Computed values

Compound	Symmetry	Case	Method	Remark	Result
adsorbed NO on Rh(111) with preadsorbed CO at 9.9 per nm²	-	1.01 nm² cell	rev-vdW-DF2	-	q_ads (Bader) -0.38 e; adsorption-induced work function change -0.09 eV; highest harmonic wavenumber of the adsorbate 1542 cm^-1
SiH2CH3 on Si-terminated NbSi2(10-12) with 3.9 preadsorbed N(CH3)2 per nm²	-	1.53 nm² cell	rev-vdW-DF2	the surface itself rearranges	q_ads (Bader) -0.48 e; adsorption-induced work function change -0.09 eV; highest harmonic wavenumber of the adsorbate 3032 cm^-1
cubic AlAs8Ga7	No. 216	Bi on the Ga site (Bi_{Ga}), an ordered alloy, on the 4a site with 4 As neighbours at a mean 2.46 Å, with the pure elements as reservoirs	r2SCAN with HSE06 band edges	not checked against measurements	formation energy with the Fermi level at midgap 2.55 eV; stable charge state q at midgap E_F 1 e
tetragonal BaO3Ti	-	Mn on the Ba site (Mn_{Ba})	HSE06	the perfect host is probably unstable at 0 K; less sure for a partly filled d or f shell; a charge may not be stable; the host's gap is unsure; this method missed its lab check	acceptor ionization energy (-1/0) 3.28 eV; (-1/0) CTL below the CBM 0.07 eV
non-crystalline ZrF4	-	reaction Zr* + 4 F* + 3 Hacac(g) → Zr vacancy + ZrF(acac)3(g) + 3 HF(g) at a top Zr atom (originally bonded to 6 F), 1.39 nm² cell	RPBE//r2SCAN+rVV10	r2SCAN+rVV10 missed its lab check on which materials etch; one site of one small amorphous model	energy of the overall reaction per atom removed 2.40 eV
α-cristobalite SiO2(101) with 4.9 single silanols per nm²	-	band of the wag of CH2 bonded to two C (mixed with the twist of CH2 bonded to C and N; rock of CH2 bonded to C and N; the lower in wavenumber of 2 such; one mode per cell) at the reacting site after the step O-H* + SiMe3(NC4H8) → O-SiMe2(NC4H8)* + CH4, 1.6 nm² cell	PBEsol	not checked against measurements; the product may have lower forms	out-of-plane IR intensity per cell 11 km/mol
amorphous 3:1:1 indium-gallium-zinc oxide	-	O atom (bonded to 2 In and 1 Ga; 3.88 Å from the defect) at interstitial H (charge -1; as a hydroxyl; nearest metals In at 2.6 Å, Zn at 2.8 Å, In at 2.8 Å, In at 2.9 Å and In at 3.0 Å)	r2SCAN	such values missed their lab check; a learned potential made the glass; it may ionize in a larger cell; metals trap two of the electrons, and in HSE06 such forms are almost never as stable as charge +1; includes a lasting rearrangement of the glass	¹⁷O quadrupole coupling constant (C_Q) 5.13 MHz; quadrupole asymmetry parameter η 0.15
Pt	Fm-3m	Y on Pt's site at the top of the slip by 1/6[11-2] on (111)	r2SCAN	-	Bader charge on Y at the site closest to the fault plane 1.76 e; d_min(Y–X) at the site nearest the fault plane, X = any neighboring atom 2.815 angstrom; QTAIM charge of Y at a site remote from the fault 1.75 e; nearest-neighbor distance of Y far from the fault 2.814 angstrom; V_rel (far from the fault) 7.5 Å³
Ru(acac)2(CO)2 adsorbed on Ru(0001) precovered with 5.0 O per nm²	-	1.59 nm² cell, acac: acetylacetonate	rev-vdW-DF2	-	shortest bond from adsorbate Ru to surface Ru 2.90 angstrom; nearest surface Ru distance from adsorbate O 2.09 angstrom; nearest surface Ru distance from adsorbate C 1.93 angstrom; nearest surface Ru distance from adsorbate H 1.92 angstrom; largest C-C bond length inside the adsorbate 1.50 angstrom; longest ruthenium-oxygen bond length in the adsorbate 2.15 angstrom
cubic Mo	No. 229	randomly distributed F_Mo substitutional defects, 3.0 per 100 lattice sites, atoms at rest, averaged over directions	PBEsol + Kubo-Greenwood	many defects may have changed form on relaxing	residual electrical resistivity 28.4 μΩ cm; ρ_res/c (c = defect concentration) 9.5 μΩ cm per % of sites
cubic CSi	No. 216	Mo_Si at the Si core of the 90° Shockley partial dislocation, Burgers vector 1/6⟨112⟩, line along ⟨110⟩, glide plane (111), core structure: glide set, with the double-period reconstruction, one defect per 12.3 Å of line	dielectric-dependent r2SCAN hybrid on r2SCAN geometries	the same calculation in r2SCAN missed its lab check in Si	dislocation binding energy of the defect with charge +1, positive if attractive 1.02 eV
polar orthorhombic (Pca21) HfO2	-	clamped to the polar phase's (101) plane at +3% biaxial strain, in its own lowest orientation	r2SCAN	not checked against measurements	total energy relative to the ferroelectric orthorhombic (Pca2_1) film 0.0 meV per formula unit
OZn	-	Ag–Ga complex (Ag_{Zn}–Ga_{Zn}), charge +1, spin 1/2, about C1 symmetry, nucleus: Zn with 4 O at 1.96 to 1.99 Å, 3.07 Å from the atom with the most spin	PBEsol on HSE06 geometries	-	eQV_zz/h (⁶⁷Zn) -6.43 MHz; net spin within the atom's Voronoi cell 0.010 electrons
initially bare Nb(110), after adsorbing 19.6 S per nm²	-	0.92 nm² cell	r2SCAN+rVV10	a rebuilt layer, which a real surface needn't reach; this method missed its lab check on level shifts	Φ 4.84 eV; Φ(modified) − Φ(unmodified) 0.15 eV
amorphous InGaZnO4 with 6.9 OH per nm²	-	band of the bend of OH bonded to Ga and In (one mode per cell) at the reacting site after the step O-HfCl3* + H2O → O-HfCl2(OH)* + HCl (earlier: HfCl4 binds at O-H and loses Cl as HCl), 1.2 nm² cell	rev-vdW-DF2	not checked against measurements; one small patch, and a learned potential made the glass; other bonds also changed, which the equation doesn't show; the product may have lower forms	out-of-plane IR intensity per cell 0.5 km/mol
beta-N4Si3	No. 176	Pd on the Si site (Pd_{Si}), charge -2, spin 1, about Cs symmetry, nucleus: N with 2 Si at 1.66 Å and 1 Pd at 2.05 Å, 2.05 Å from the atom with the most spin	r2SCAN on HSE06 geometries	in a test radical the isotropic part was over 25% off the all-electron value	a_iso(¹⁴N) 23.3 MHz; ¹⁴N dipolar HFCC A_dip (A∥ = A_iso + 2A_dip) 3.26 MHz
OH/H-terminated GaN(10-10) (one OH on each surface Ga, one H on each surface N)	-	band of the antisymmetric Ga-N stretch of NH bonded to three Ga (mixed with the Ga-O stretch of OH bonded to Ga; 11 modes per cell), 1.0 nm² cell	PBEsol	not checked against measurements; less sure, as it couples to atoms that were held	out-of-plane IR intensity per cell 0.7 km/mol
Ag adatom on W(100)	-	-	RPBE	the same calculation in r2SCAN+rVV10 missed its lab check on barriers	hopping barrier along the easiest diffusion direction 0.290 eV; surface migration energy by the hopping mechanism, second easiest direction 0.388 eV
bare θ-TaN(0001), ending in Ta	-	recoil ejection of N from the surface, kick along the outward normal to the N atom, which has 6 N-Ta bonds to the surface and lies 1.47 Å below the highest atom, 0.89 nm² cell at 0 K	r2SCAN	not checked against measurements; r2SCAN probably overstates the slab's magnetism	unrelaxed removal energy of neutral N (all atoms fixed) 9.27 eV
bare rutile-type SnO2(110)	-	band of the Mo-O stretch of O bonded to Mo (one mode per cell) at the reacting site after the step MoO2Cl2 → MoO2Cl* + Cl*, 1.3 nm² cell	r2SCAN+rVV10	the product may have lower forms	average length of the stretching bonds 1.663 angstrom; Cartesian force constant of the bonded pair projected onto the bond axis 53.4 eV/Å²
amorphous gallium-zinc oxide (1:5 Ga:Zn)	-	O atom (bonded to 2 Ga and 2 Zn at 1.84 to 2.48 Å), defect-free, quenched sample 3	r2SCAN	such values missed their lab check; a learned potential made the glass; the sign means little, as η is near 1	¹⁷O quadrupole coupling constant (C_Q) 4.00 MHz; quadrupole asymmetry parameter η 0.94
tetragonal N2TaTi	No. 141	interstitial Fe (Fe_{i}) diffusion, an ordered alloy	r2SCAN	not checked against measurements	migration barrier E_m (∥ [010]) 0.71 eV; 3D migration barrier 0.79 eV; dissolution energy of Fe at the rate-limiting saddle point (reference: bulk iron) 6.59 eV
oxygen vacancy near the a-ZrO2/a-SiO2 interface	-	0.6 Å into the amorphous ZrO2 from interface 2, at a site bonded to 1 Si + 2 Zr	HISS	one site in one model; includes a wider rearrangement of the stack; not converged with the cell's size; the same calculation in HSE06 missed its lab check	U_eff (q = -1) 0.30 eV
Cl-covered Ge(001)-2×1	-	neutral S atom on Ge's site, 1.28 nm² cell	r2SCAN+rVV10	the dopant has lost some of that site's bonds	mean S–host bond length at a layer-4 site between the dimer rows 2.41 angstrom